With LAK on r2SCAN geometries, we obtain for a Ga atom (bonded to 5 O at 1.83 to 2.11 Å) in InGaZnO4 in the amorphous phase (defect-free, quenched sample 6) (remark: such values missed their lab check; a learned potential made the glass) a ⁷¹Ga quadrupole coupling C_Q (eQV_zz/h) of -25.6 MHz. Calculations on a Ga atom (bonded to 5 O at 1.81 to 2.10 Å) in Ga2O3 in the amorphous phase (defect-free, quenched sample 3) with LAK on r2SCAN geometries (remark: such values missed their lab check; a learned potential made the glass) yield a ⁷¹Ga quadrupole coupling C_Q (eQV_zz/h) of -17.2 MHz.